compound, system, functional, remark, result
the reaction Me-amd* → CH3NC(CH3)NCH2* + H* on Ru(10-15) precovered with 17.7 Si per nm², "1.35 nm² cell, Me-amd: N,N'-dimethylacetamidinate", optB88-vdW//rev-vdW-DF2, "the same calculation in rev-vdW-DF2 missed its lab check on clean surfaces' barriers; an adsorbed state may be short-lived; the surface itself rearranges; the layer rearranges into a lower form than its reference; the layer is metastable; a lower path, on which other bonds change too, may exist", "Ea,rev (from separately adsorbed products) 2.20 eV"
CH3OH* → CH3O* + H* on Mo(321) precovered with 2.7 CH2CHCH2/nm², cell cross-section 1.11 nm^2, RPBE//rev-vdW-DF2, "the layer rearranges into a higher form than its reference, and a lower one may exist", "Ea,rev (from separately adsorbed products) 1.62 eV"
CHC* dissociation to C2* and H* on the Al/Rh-terminated RhAl(110) surface at a preadsorbed Al coverage of 15.8 nm⁻², cell cross-section 1.01 nm^2, RPBE//rev-vdW-DF2, the surface itself rearranges, "Ea,rev (from separately adsorbed products) 1.14 eV; ΔEa,app (covered − clean), with gas-phase reference states 0.79 eV"
reaction Si3H8* → SiH3SiH2* + SiH3* on Si-terminated PtSi(011) (axes b < a < c) precovered with 15.8 Si per nm², cell cross-section 1.58 nm^2, r2SCAN+rVV10//rev-vdW-DF2, the same calculation in rev-vdW-DF2 missed its lab check on clean surfaces' barriers; the surface itself rearranges; the layer rearranges into a lower form than its reference; the search may have missed a lower arrangement of the layer, "Ea,rev (from separately adsorbed products) 2.55 eV"
the reaction SiHCl3* → SiHCl2* + Cl* on Ni/Si-terminated NiSi(111) precovered with 8.6 CO per nm², 1.16 nm² cell, optB88-vdW//rev-vdW-DF2, "the same calculation in rev-vdW-DF2 missed its lab check on clean surfaces' barriers; the surface itself rearranges; the layer rearranges into a higher form than its reference, and a lower one may exist; the barrier may be too high, as the path starts above the reactants' lowest state; further bonds break past the saddle", "Ea,rev (from separately adsorbed products) 2.53 eV"
reaction SiCl* + H* → HCl* + Si* on Si-terminated tetragonal MoSi2(112) precovered with 14.5 O per nm², cell cross-section 1.24 nm^2, optB88-vdW//rev-vdW-DF2, "the same calculation in rev-vdW-DF2 missed its lab check on clean surfaces' barriers; the surface itself rearranges; the layer rearranges into a higher form than its reference, and a lower one may exist; the layer has a lower arrangement that the search missed; the barrier may be too high, as the path starts above the reactants' lowest state; may include a further rebuilding of the surface", "Ea,rev (from separately adsorbed products) 2.07 eV"